DFT results

SrNi2TeO6 (R3), neutral Ni monovacancy (VNi) (site 2 of 2), relative to the pure elements, supercell of 40 atoms by HSE (remark: doubtful: it includes the strain energy of another functional's geometry) => defect formation energy 4.9 eV
La5Ag3(110) slab (P4/mmm), film 8.0 angstroms in thickness by GGA-PBEsol => density of states within about 0.2 eV of the Fermi level 1.137 states/eV per atom
Ti3Zn2O(001) slab (P4_132), film 6.7 angstroms in thickness by r²SCAN => surface energy 2.1 J/m²
Pd5Al3 (Pbam), Cd dopant on a Pd site (CdPd) (next to 6 Al and 7 Pd), 1 out of 20 by rev-vdW-DF2 => density of states within about 0.4 eV of the Fermi level 0.349 states/eV per atom
ScMoC2, (11-20) film, about 8 Å thick (on the ordered crystal's own axes), with Lu for the outermost Sc by HSE => theoretical band gap 0.0 eV
TiTa2Ru5Al2 (P4/mmm), Fe dopant on a Ru site (FeRu) (next to 8 Al), 4% Fe doping by v2-sregTM => density of states within about 0.4 eV of the Fermi level 0.401 states/eV per atom
TlCuBiCl6 (C2) by GGA-PBEsol => theoretical widest gap near the Fermi level 2.428 eV, theoretical gap between filled and empty levels 0.309 eV
Ga2AlAs3 (C2), Si dopant on an As site (SiAs) (site 2 of 3), 1 out of 24 by r²SCAN (remark: doubtful) => substitution energy 1.8 eV
In4AlP3Sb2 (I-4m2), (100) surface, 6.4 Å film by AM05 => electron affinity 4.4 eV
Al2BP2As (I-4m2) by r²SCAN => hole mass (harmonic mean over directions) 0.303 m_e
Sr3NiAg (P-1) by r²SCAN => density of states within about 0.4 eV of the Fermi level 0.822 states/eV per atom
L21 Co2FeAl, As dopant on an Al site (AsAl), 1 out of 8 by OFR2 => density of states within about 0.4 eV of the Fermi level 0.321 states/eV per atom, spin polarisation near the Fermi level 18.97 %, net spin moment of the cell 41.99 μB, largest spin moment on one atom 2.824 μB